According to DFT-PBEsol, Li2SrPH (Cmcm, no. 63) has a ΔEf of -0.78 eV atom⁻¹. According to DFT-PBEsol, Ti2AgAl3 (P3m1, no. 156) has a mean atomic volume of 16.4 Å^3/atom. According to DD-r2SCANH, In2Ga3P5 (Imm2) has a computed energy band gap of 2.08 eV. As measured, Ga0.6In0.4P (alloy, F-43m) has a band gap of 1.85 eV (approximate, 30-35 nm film made by In ion implantation into GaP(111) and annealing). At the DFT (LDA) level, neutral antisite germanium on the silicon sublattice in ordered ZrCuGe0.5Si0.5P (P-4m2, no. 115) (simulation box of 32 atoms) shows a N(E) within ~0.4 eV of EF of 0.172 states/eV per atom.